DFT results

Compound  Space group  Case  Theory  Remark  Result
amorphous InGaZnO_x (In/Ga/Zn molar ratio 1/2/1)  -  In atom (bonded to 5 O and 1 H; to 6 O without the defect; 1.97 Å from the defect) at an O vacancy holding one H (charge +1; as H on metal; the missing O was bonded to 2 In, 1 Ga and 1 Zn; nearest metals Zn at 2.0 Å, In at 2.2 Å, In at 2.3 Å, Ga at 2.5 Å and In at 3.3 Å)  LAK on r²SCAN geometries  such values missed their lab check, which had only other elements; a learned potential made the glass  ¹¹⁵In C_Q 160 MHz
orthorhombic disilicon dinitride oxide  Cmc21  B-for-Si substitution adjacent to a B-for-Si substitution, in its lowest form at each charge  DFT-HSE06  not checked against measurements  relaxation volume of the defect with charge -1, electron chemical potential at the VBM -16.7 Å^3; relaxation volume in charge state -1 with the Fermi level at the conduction band minimum -26.0 Å^3
(101)-oriented alpha-cristobalite SiO2 with 4.9 Q3 Si-OH surface sites per nm²  -  band of the rock of CH3 bonded to C (the lower in wavenumber of 2 such; one mode per cell) at the reacting site after the step O-H* + Hf(MeCp)2Me(OMe) → O-Hf(MeCp)Me(OMe)* + MeCpH, 1.6 nm² cell  r²SCAN+rVV10  such values missed their lab check in r2SCAN+rVV10; the product may have lower forms  band position (harmonic approximation) 990 cm-1; harmonic wavenumber ν̃ of the deuterated analogue (D instead of H) 782 cm-1
missing Si atom close to the HfSiO4/Si(001) heterointerface  -  1.8 Å into the Si from interface 1, the upper (001) face of Si against HfSiO4, at a site bonded to 4 Si  TASK  one site in one model; a nearby site is lower; a lower state of another sort isn't counted; the defect moves or rebonds away from this site; includes a wider rearrangement of the stack; its rebonding leaves an atom further out short of a bond; not converged with the cell's size; the same calculation in HSE06 missed its lab check  effective correlation energy U (negative for negative-U behavior), charge state 0 -0.50 eV; effective correlation energy U (negative for negative-U behavior), charge state -1 0.71 eV